| compound | system | theory | remark | result |
|---|---|---|---|---|
| polar orthorhombic (Pca21) Hf0.5Zr0.5O2 with La on 6.25% of the cation sites and W on 3.12% of the cation sites | stress-free, one quasi-random Zr15Hf14La2WO64 cell, uniform polarization reversal with the polar and spacer layers swapping roles | HSE06 on r2SCAN+rVV10 geometries | not checked against measurements | barrier height for polarization switching 34.6 meV per formula unit |
| O-deficient orthorhombic Pca2_1 ZrO2 with uncompensated vacancies on 3.12% of the O sites | (111) film at +2% biaxial strain, Zr32O62 cell, uniform polarization reversal with the polar and spacer layers swapping roles | HSE06 on r2SCAN+rVV10 geometries | not checked against measurements | barrier height for polarization switching 28.3 meV per formula unit |
| polar orthorhombic (Pca21) HfO2 with Se on 1.56% of the anion sites | stress-free, Hf32O63Se cell, uniform polarization reversal with oxygen crossing the cation planes, through Pbcm | HSE06 on r2SCAN+rVV10 geometries | not checked against measurements | barrier height for polarization switching 169.7 meV per formula unit |
| orthorhombic Pca2_1 HfO2 with Al and Y on 3.12% and 3.12% of the cation sites and compensating V_O on 1.56% of the O sites | stress-free, one quasi-random Hf30AlYO63 cell, uniform polarization reversal with the polar and spacer layers swapping roles | HSE06 on r2SCAN+rVV10 geometries | not checked against measurements; may be too low, as this method's own top may lie elsewhere; another path to the same state is lower | barrier height for polarization switching 44.4 meV per formula unit |
| polar orthorhombic (Pca21) ZrO2 with Ce on 12.5% of the cation sites | (111) film at +2% biaxial strain, one quasi-random Zr28Ce4O64 cell, uniform polarization reversal with oxygen crossing the cation planes, through Pbcm | LDA | not checked against measurements | barrier height for polarization switching 150.7 meV per formula unit; energy difference between the reversed and initial states at fixed dopant positions -6.9 meV per formula unit; c-axis spontaneous polarization, half the polarization change on switching 75.1 μC/cm² |
| polar orthorhombic (Pca21) Hf0.5Zr0.5O2 | (011) film at +3% biaxial strain, one quasi-random Hf16Zr16O64 cell, lowest unconstrained path found for polarization reversal in 32 formula units | HSE06 on r2SCAN+rVV10 geometries | not checked against measurements; the path passes a structure below both polar states | barrier height for polarization switching 27.3 meV per formula unit |
| wurtzite AlN with Li on 2.08% of the cation sites and Hf on 4.17% of the cation sites | stress-free, one quasi-random Al45Hf2LiN48 cell, uniform polarization reversal through the layered hexagonal structure | r2SCAN+rVV10 | not checked against measurements | barrier height for polarization switching 181.7 meV per formula unit; energy difference between the reversed and initial states at fixed dopant positions -2.0 meV per formula unit; c-axis spontaneous polarization, half the polarization change on switching 131.2 μC/cm² |
| wz-ZnO with a cation-site Be concentration of 8.33% | (0001) film at +2% biaxial strain, one quasi-random Zn44Be4O48 cell, uniform polarization reversal through the layered hexagonal structure | HSE06 on r2SCAN+rVV10 geometries | not checked against measurements | barrier height for polarization switching 188.3 meV per formula unit |
| polar Pca2₁ phase of HfO2 doped with C on 1.56% of anion sites and compensated by vacancies on 1.56% of O sites | stress-free, Hf32CO62 cell, uniform polarization reversal with oxygen crossing the cation planes, through Pbcm | PBEsol | not checked against measurements | barrier height for polarization switching 188.3 meV per formula unit; energy difference between the reversed and initial states at fixed dopant positions 0.2 meV per formula unit; c-axis spontaneous polarization, half the polarization change on switching 73.8 μC/cm² |
| Zn/Si co-substituted wurtzite Al0.67Sc0.33N with cation-site fractions of 2.08% Zn and 2.08% Si | stress-free, one quasi-random Al30Sc16SiZnN48 cell, lowest unconstrained path found for polarization reversal in 48 formula units | r2SCAN | not checked against measurements | barrier height for polarization switching 59.7 meV per formula unit |
| Li/Ti co-substituted wurtzite GaN with cation-site fractions of 2.08% Li and 4.17% Ti | stress-free, one quasi-random Ga45Ti2LiN48 cell, lowest unconstrained path found for polarization reversal in 48 formula units | LDA | not checked against measurements | barrier height for polarization switching 111.4 meV per formula unit |
| polar Pca2₁ phase of Hf0.5Zr0.5O2 doped with C on 1.56% of anion sites and compensated by vacancies on 1.56% of O sites | stress-free, one quasi-random Hf16Zr16CO62 cell, uniform polarization reversal with the polar and spacer layers swapping roles | LDA | not checked against measurements; the band's highest image may be no saddle | barrier height for polarization switching 43.1 meV per formula unit |
| Pca21 Hf0.5Zr0.5O2 with S replacing 6.25% of the anions | stress-free, one quasi-random Hf16Zr16O60S4 cell, uniform polarization reversal with oxygen crossing the cation planes, through Pbcm | LDA | not checked against measurements | barrier height for polarization switching 69.8 meV per formula unit; energy difference between the reversed and initial states at fixed dopant positions 2.0 meV per formula unit; c-axis spontaneous polarization, half the polarization change on switching 53.4 μC/cm² |
| La-doped polar orthorhombic HfO2 (Pca2₁) with La on 6.25% of cation sites and charge-compensating vacancies on 1.56% of O sites | (111) film at +1% biaxial strain, one quasi-random Hf30La2O63 cell, uniform polarization reversal with oxygen crossing the cation planes, through Pbcm | r2SCAN+rVV10 | not checked against measurements | barrier height for polarization switching 157.2 meV per formula unit; energy difference between the reversed and initial states at fixed dopant positions 3.2 meV per formula unit; c-axis spontaneous polarization, half the polarization change on switching 67.8 μC/cm²; out-of-plane Ps 39.0 μC/cm² |